First-principles data

hybrid DFT (HSE06) run on CdZn2Se2Te (Cm), neutral V_Zn center (site 3 of 4), 36-atom cell (remark: doubtful: the run may have ended in a false, metastable or unconverged electronic or spin state) finished: theoretical widest gap near the Fermi level = 1.772 eV, theoretical gap between filled and empty levels = 0.000 eV
r2SCAN+D3(BJ) run on CuAgHgSiSe2Te2 (Aem2) finished: theoretical band gap = 0.63 eV
hybrid DFT (HSE06) run on YbRhIn5 (P4/mmm), neutral V_Rh center, 28-atom cell (remark: doubtful) finished: density of states within about 0.4 eV of the Fermi level = 0.314 states/eV per atom
DFT (PBEsol) run on BaFe2Al9 (P6/mmm) finished: density of states within about 0.4 eV of the Fermi level = 0.589 states/eV per atom
HSEsol run on Hf4Co2SnSb (P-1) finished: density of states within about 0.4 eV of the Fermi level = 0.484 states/eV per atom
DFT (PBEsol) run on MgRuAs (P4/nmm), Co substituting for Ru, 1 in 8 finished: substitution energy = 0.19 eV
DFT (PBEsol) run on (110) VNiGe surface (Pnma), 4.6 Å film finished: density of states within about 0.2 eV of the Fermi level = 0.941 states/eV per atom
DFT (r2SCAN) run on (110) LiNbOsSn surface (F-43m), 11.1 Å film finished: work function = 3.91 eV
DFT (r2SCAN) run on BaMg2AgSi (I4mm) finished: lattice constant a = 4.581 Å, lattice constant c = 12.02 Å, density = 4.237 g/cm³, mean distance to the nearest neighbour = 2.873 Å, shortest distance between two atoms = 2.669 Å
optB88-vdW run on SrBiAs (Cmcm), (001) surface, 6.5 Å film (remark: doubtful) finished: density of states within about 0.2 eV of the Fermi level = 0.690 states/eV per atom
OFR2 run on MnCo3Se4 (P-43m) finished: density of states within about 0.4 eV of the Fermi level = 0.980 states/eV per atom, spin polarisation near the Fermi level = -7.20 %, largest spin moment on one atom = 3.768 μB
DFT (PBEsol) run on Ta2NbRu3 (P4/mmm), Mn substituting for Nb, 1 in 4 finished: density of states within about 0.4 eV of the Fermi level = 0.903 states/eV per atom, spin polarisation near the Fermi level = -3.48 %, net spin moment of the cell = 4.386 μB, largest spin moment on one atom = 3.582 μB
optB86b-vdW run on antifluorite rubidium oxide finished: theoretical smallest direct gap = 1.996 eV
v2-sregTM run on Sr3NiAl3Ge2 (P-62m), Sn_Al center, 16.7% Sn finished: density of states within about 0.4 eV of the Fermi level = 0.385 states/eV per atom
hybrid DFT (HSE06) run on ordered Mg0.5Zn0.5Ni2 (F-43m), neutral Ni_Zn center, 24-atom cell finished: density of states within about 0.4 eV of the Fermi level = 0.618 states/eV per atom
BEEF-vdW run on SrPtO3 (Cmcm) (remark: doubtful: it includes the strain energy of another functional's geometry) finished: energy of formation = -1.56 eV/atom
r2SCAN+D3(BJ) run on Hf2Sn2S5Se3 (P3m1), neutral S vacancy (site 5 of 5), 48-atom cell finished: mean outward shift of the defect site's first shell of neighbours = 0.063 Å, largest shift of a host atom = 0.065 Å
rVV10 run on ordered W0.2Mo0.8Se2 (Cm) (remark: doubtful) finished: mean electron mass = 0.65 m_e
optB88-vdW run on TaMoSe3Te (Pmm2), neutral Mo_Ta center (next to 6 Se), 24-atom cell, from the pure elements (remark: doubtful: the cell's symmetry or starting geometry may have kept it from a lower structure) finished: defect formation energy = 0.62 eV
vdW-DF run on La8SbP3Te4 (R-3m), Se_P center, 1 in 6 finished: density of states within about 0.4 eV of the Fermi level = 0.477 states/eV per atom
DFT (PBEsol) run on (100) ordered Hf0.5Ti0.5B2 surface (I-4m2), 4.8 Å film finished: work function = 4.82 eV
DFT (PBEsol) run on SmCoGe (Pnma) finished: energy of formation = -0.55 eV/atom
r2SCAN+rVV10 run on Mg2ZnSn5O8 (Pmm2) finished: density = 5.278 g/cm³, mean distance to the nearest neighbour = 2.056 Å, lattice constant a = 5.452 Å, lattice constant b = 5.456 Å, lattice constant c = 8.837 Å, mean distance from Mg to its 4 nearest neighbours = 1.982 Å
HSE12 run on (110) HfAu5Zn4 surface (P4/mmm), 8.8 Å film finished: work function = 4.52 eV